Calculated properties

| Crystal | Case | Method | Remark | Base-10 logarithm of the per-site net rate in s⁻¹ at 150 °C, assuming no competing reactions | Base-10 logarithm of the per-site net rate in s⁻¹ at 250 °C, assuming no competing reactions | Base-10 logarithm of the per-site net rate in s⁻¹ at 350 °C, assuming no competing reactions | Base-10 logarithm of the per-site net rate in s⁻¹ at 450 °C, assuming no competing reactions |
|---|---|---|---|---|---|---|---|
| amorphous SiO2 with 4.1 OH per nm² | reaction O-H* + Mn(iPr-amd)2 → O-Mn(iPr-amd)* + HiPr-amd (Mn(iPr-amd)2 = bis(N,N'-diisopropylacetamidinato)manganese), 1.45 nm² cell, gas at 10 Pa | transition-state theory on rev-vdW-DF2//r²SCAN+rVV10 | this method missed its lab check on sticking probabilities; an upper limit; no saddle was found; one patch of a glass that a learned potential made; the slab has a lower form | 4.1 | 4.1 | 4.1 | 4.0 |